Calculated properties

Crystal; Symmetry; Case; Functional; Remark; Result
tetragonal polymorph of Hf0.5Zr0.5O2 (P42/nmc) with silicon replacing 6.25% of the host cations; -; lattice-matched to the polar phase's (001) plane under +1% biaxial strain, own minimum-energy orientation, cation disorder from a single Hf15Zr15Si2O64 SQS; DFT (LDA); "not checked against measurements; the tetragonal cell is distorted, and is tetragonal only on average"; "shortest edge of the pseudocubic cell 4.971 Å; middle edge of the pseudocubic cell 5.029 Å; longest edge of the pseudocubic cell 5.279 Å"
rhodium atom replacing aluminum at the Σ3 [1-10](112) symmetric tilt grain boundary in RhAl of CsCl type; -; 0.87 nm² per antisite atom; DFT (r2SCAN); not checked against measurements; "Rice-Wang change in the work of separation per antisite atom (negative if embrittling) (antisite atom at its most stable site on either fracture surface) 0.65 eV; change in the work of separation per area (antisite atom at its most stable site on either fracture surface) 0.12 J/m²; free-surface segregation energy from a substitutional site in bulk RhAl (negative if bound) (antisite atom at its most stable site on either fracture surface) -0.34 eV"
beta-trisilicon tetranitride; -; Zr atom occupying a Si lattice site (Zr_Si), lowest-energy structure taken separately for each charge; hybrid DFT (HSE06); not checked against measurements; "lowest principal value of the elastic dipole (positive if it expands the crystal) (charge 0) 14.3 eV; middle principal value of the elastic dipole (positive if it expands the crystal) (charge 0) 21.6 eV; highest principal value of the elastic dipole (positive if it expands the crystal) (charge 0) 25.0 eV"
tetragonal polymorph of ZrO2 (P42/nmc) with 6.25% of its cations replaced by Sr, one cation plane normal to the polar phase's b axis being filled before the adjacent one is started, and 3.12% of its O sites left vacant to balance the charge; -; Zr30Sr2O62 supercell, zero stress; r2SCAN+rVV10; -; "density 5.969 g/cm³; effective polar phonon frequency 250 cm-1"
amorphous SiO2 with 4.1 OH per nm², carrying the product of O-H* + RuCpEt(CO)2 → O-Ru(C5H5)(CO)2* + C2H6; -; reaction Ru(C5H5)(CO)2* + H2 → RuH(CO)2* + CpH, in-plane cell area 1.45 nm², pressure of the gas 10 Pa; transition-state theory on r2SCAN+rVV10; "not checked against measurements; one patch of a glass that a learned potential made; other bonds change too; the precursor's own reaction is doubtful; the slab has a lower form; with estimated vibrations"; "log10 of the net rate per site in s⁻¹, ignoring competing reactions (150 °C) -18.7; log10 of the net rate per site in s⁻¹, ignoring competing reactions (250 °C) -14.4; log10 of the net rate per site in s⁻¹, ignoring competing reactions (350 °C) -11.5; log10 of the net rate per site in s⁻¹, ignoring competing reactions (450 °C) -9.3"
H-containing amorphous SiOCN (11 at.% H, simulated as Si40O40N18C10H14); -; one Ar atom, bottleneck of one cell, ring = 7 Si + 2 N + 5 O, d(bottleneck center–nearest atom) = 1.81 Å in the unperturbed host, guest–host d_min = 2.50 Å for Ar···O; r2SCAN+rVV10; "not checked against measurements; the glass is a bond-switching model"; "barrier to permeation (highest point of the easiest path through the glass, relative to the free gas) 2.63 eV; barrier to diffusion (highest point of the easiest path through the glass, relative to the lowest site) 2.91 eV; zero-point correction to the barrier to permeation 0.03 eV"
gaseous MoCpMe2⁻; -; triplet, anion of: (cyclopentadienyl)dimethylmolybdenum; ωB97X-D3(BJ); a ground state's spin is unsure; zero-point energy 4.153 eV
protonation of adsorbed acac by H2O* to form Hacac* and OH* on Pt(111); -; Hacac: acetylacetone (enol), acac: acetylacetonate; optB88-vdW//rev-vdW-DF2; "the same calculation in rev-vdW-DF2 missed its lab check; the top lies below the separated reactants or products"; activation barrier from the separately adsorbed reactants 0.22 eV
[In(H2O)6]³⁺(aq) + C3H6NO2⁻(aq) ⇌ [In(C3H6NO2)(H2O)4]²⁺(aq) + 2 H2O; -; ligand, in any protonation state: L-alaninate; PBE0-D3(BJ)/SMD//B3LYP-D4 with 12 explicit outer waters; "the same calculation in ωB97M-V/SMD missed its lab check; the method's mean absolute error on like measurements is 2.2 log units"; log10 of the binding constant at 25 °C 10.4
bare TiN(100); -; "MoO2Cl2 adsorbed on a full inhibitor layer of 1,2,4-triazole (bound by triazole → C2H2N3* + ½ H2; 5.6 per nm²), 1.78 nm² cell"; rev-vdW-DF2//r2SCAN+rVV10; "not checked against measurements; its electronic state is in doubt"; molecular adsorption energy (negative if bound) -0.84 eV
vacant O site near the boundary between non-crystalline Al2O3 and non-crystalline InGa3Zn2O8; -; d = 1.9 Å from interface 2 into a-Al2O3, local coordination 2 × Al, EF = EV (a-InGa3Zn2O8), μ ref. O2 molecule; hybrid DFT (HSE06); "one site in one model; not converged with the cell's size; not checked against measurements"; formation energy (charge 0) 5.66 eV
carborundum; P63mc, No. 186; 4H polytype, uniaxial strain perpendicular to (10-10), fixed lateral lattice parameters; DFT (r2SCAN); -; lowest phonon frequency (over a small supercell's wavevectors without the translations, negative if imaginary, at 15% tensile strain) 5.72 THz
an O vacancy with added H and F near the interface of amorphous SiO2 on amorphous InGaZnO4 (model 2); -; 1.7 Å into the amorphous SiO2 from interface 1; DFT (r2SCAN); "one site in one model; includes a wider rearrangement of the stack; the defect moves or rebonds away from this site; not checked against measurements"; "passivation reaction energy (negative if exothermic) exchanging atoms with H2 molecules and F2 molecules (Fermi level at mid-gap of amorphous InGaZnO4) -4.96 eV; passivation reaction energy (negative if exothermic) from HF (Fermi level at mid-gap of amorphous InGaZnO4) -2.14 eV"
gas-phase reaction e + BH3 → BH2 + H⁺ + 2e; -; -; ωB97M-V//ωB97X-D3(BJ); not checked against measurements; thermochemical threshold energy at 0 K 17.98 eV
am-Ga2O3; -; "Ga atom (with a share of the trapped electrons; neighbours O at 1.89, 1.91 and 1.93 Å; nearest metal Ga at 2.37 Å; 3.17 Å from the defect) at interstitial H (charge -1; as a hydroxyl; nearest metals Ga at 2.4 Å, Ga at 2.7 Å, Ga at 2.8 Å, Ga at 2.9 Å and Ga at 3.1 Å)"; LAK ΔSCF on r2SCAN geometries; "not checked against measurements; a learned potential made the glass; metals trap two of the electrons, and in HSE06 such forms are almost never as stable as charge +1; without the cell's charged background, about 0.2 eV higher per unit of positive charge"; core-level Ga 2p binding-energy shift (relative to its element's mean in the defect-free film) -0.64 eV
gallium(III) arsenide; -; N–vacancy defect pair (N_As–Vac_Ga), charge -2, spin 1/2, about C1 symmetry, nucleus: As with 3 Ga at 2.44 to 2.47 Å, with the most spin; r2SCAN on HSE06 geometries; "the isotropic part lacks core polarization; in a test radical the isotropic part was over 25% off the all-electron value"; "isotropic ⁷⁵As hyperfine coupling a 387 MHz; axial ⁷⁵As hyperfine coupling b (A∥ = a + 2b) 94.8 MHz"
InGaZnO4 (amorphous, low density, 5.53 g/cm³); -; "Ga atom (bonded to 4 O; 3.90 Å from the defect) at an O vacancy holding one H (charge -1; as H on metal; the missing O was bonded to 1 In, 1 Ga and 1 Zn; nearest metals Zn at 1.8 Å, In at 2.4 Å, Ga at 2.8 Å, In at 2.9 Å and Zn at 3.0 Å)"; DFT (r2SCAN); "not checked against measurements; a learned potential made the glass; metals trap two of the electrons, and in HSE06 such forms are almost never as stable as charge +1; includes a lasting rearrangement of the glass; without the cell's charged background, about 0.2 eV higher per unit of positive charge; with the core hole its sign may differ"; "initial-state Ga 1s binding-energy shift (relative to its element's mean in the defect-free film) 0.25 eV; initial-state Ga 1s binding-energy shift (relative to the same atom without the defect) 0.11 eV"
boron-doped o-HfO2 (Pbcn), dopant content 12.5% of cation sites, compensating oxygen-vacancy content 3.12% of oxygen sites; -; stress-free, Hf28B4O62 SQS supercell, one configuration; DFT (r2SCAN); not checked against measurements; "shortest edge of the pseudocubic cell 4.852 Å; middle edge of the pseudocubic cell 5.172 Å; longest edge of the pseudocubic cell 5.760 Å"
the aqueous cleavage of the Si-O bond of Si(OH)3-OAl(OH)2(H2O) (a cluster model of a silicate of Al) by HF with H3O⁺; -; 3 further explicit waters, etchant at 1 mol/L, its parts already together, associative path; ωB97M-V/SMD//B3LYP-D4; "this method missed its lab check; the metal has fewer neighbors than in many solids, so may react far more easily than its film; the metal may hold too few waters; forms with a further bridge, which can be much lower, were left out"; "gas-phase electronic part of the Gibbs energy barrier at 25 °C 36.0 kJ/mol; continuum solvation part of the Gibbs energy barrier at 25 °C 26.4 kJ/mol; zero-point part of the Gibbs energy barrier at 25 °C -4.1 kJ/mol; thermal enthalpy part of the Gibbs energy barrier at 25 °C -3.7 kJ/mol; entropic (-TΔS) part of the Gibbs energy barrier at 25 °C 7.0 kJ/mol"
single silver adatom on suspended monolayer WSe2 (1H polytype) without defects; -; adsorption site, 81-atom periodic sheet; HSE06+rVV10 on r2SCAN+rVV10 geometries; -; "highest filled level relative to the vacuum (on the atom's side) -4.31 eV; lowest empty level relative to the vacuum (on the atom's side) -3.59 eV"
H/Ru(10-15) adlayer system with atomic H; -; surface cell area 1.35 nm²; r2SCAN+rVV10//rev-vdW-DF2; -; "mean formation energy per adsorbate (0.7 per nm², against H2(g)) -0.75 eV; mean formation energy per adsorbate (3.0 per nm², against H2(g)) -0.76 eV; mean formation energy per adsorbate (5.9 per nm², against H2(g)) -0.74 eV; mean formation energy per adsorbate (8.9 per nm², against H2(g)) -0.69 eV; mean formation energy per adsorbate (11.8 per nm², against H2(g)) -0.66 eV; mean formation energy per adsorbate (14.8 per nm², against H2(g)) -0.62 eV"
the gas-phase oxidative addition Ru(CO)3 + HCl → RuHCl(CO)3; -; -; PW6B95-D3(BJ)//ωB97X-D3(BJ); the same calculation in ωB97M-V missed its lab check on transition metals' reaction enthalpies; reaction enthalpy at 298 K -196.6 kJ/mol
gallium(III) nitride; -; Mn–vacancy defect pair (Mn_Ga–Vac_Ga), net magnetization 1 μB (q = +2), 2 μB (q = +1); HISS + one-dimensional multiphonon theory with HSE06 coupling; "the spin is unsure; may be a broken-symmetry spin state; such values missed their lab check badly, and real capture can be far faster"; direct multiphonon capture cross-section at 300 K (hole capture at charge +1) 1.2e-17 cm²
cobalt disilicide; Fm-3m, No. 225; interstitial Al (Al_i) diffusion; RPBE on r2SCAN geometries; not checked against measurements; "migration barrier (in all three dimensions) 2.61 eV; solution energy at the highest saddle (against bulk Al) 3.64 eV"